Cr2FeNRu (P4/mmm) | DFT (PBEsol) | a: 3.765 angstrom | lattice constant c: 3.669 angstrom | D_calc: 8.778 g/cm^3 | mean nearest-neighbour distance: 2.012 angstrom | smallest first-neighbour distance of nitrogen: 1.834 angstrom | maximum distance from N to its first-shell neighbors: 1.882 angstrom
NiAgCu4Al2 (R3m), -1.6% uniaxial strain along [11-20] | DFT (PBEsol) | average DOS within approximately ±0.2 eV of the Fermi level: 0.303 states/eV per atom | energy relative to the unstrained structure: -0.136 meV/atom | uniaxial stress (tension positive): 0.153 GPa
TiMoN2 (P-6m2), +0.8% biaxial strain in the (0001) plane | LAK | average DOS within approximately ±0.2 eV of the Fermi level: 0.271 states/eV per atom | average v_F: 2.144 10⁵ m/s
LuNbSe4 (P-6m2), -0.5% biaxial strain in the (0001) plane | PBE+D3(BJ) | theoretical band-gap energy: 0.0 eV